According to RPBE adsorption energies and vibrations in a desorption rate by detailed balance, the Pt₃Sn/Re(0001) system at a strain of −1% and a temperature of 200 °C has a thermal desorption temperature of 129 K.
According to RPBE adsorption energies and vibrations in a desorption rate by detailed balance, Pt/Ni/Ru(0001) at 200 °C has a thermal desorption temperature of 207 K.